Calculated properties

Crystal; Space group; System; Method; Remark; Surface energy [J/m2]
InAlO3; R3c; (01-15) surface; r2SCAN; -; 1.71
Cu6Ge; R-3m; (11-26) surface; r2SCAN; -; 1.51
Ni₅Be₄Si₂; Immm; (001) surface, ISPIN = 1; r2SCAN; -; 2.18
NiGa₁₆TiSn₆O₄₀; P1; (101) surface, ISPIN = 1; r2SCAN; -; 1.07
CdSb₂O₆; P321; (11-21) surface; r2SCAN; may be polar; 1.26
Ba6Cu4Sc3InO10Se4; Amm2; (001) surface; r2SCAN; may be polar; 0.81
BeWO₄; P6₃mc; (11-20) surface; r2SCAN; -; 0.37
Gd₃AlO; Pm-3m; (111) surface; r2SCAN; -; 1.14
Al₂TeO₆; Pnma; (011) surface; r2SCAN; -; 1.55
GdMgAlSiN₄; I-4; (102) surface; r2SCAN; -; 1.90
Rb3CrSe4; Pnma; (001) surface; r2SCAN+rVV10; -; 0.30
Ba₄Ag₃Si₂₀; R3c; (01-12) surface; r2SCAN; -; 0.88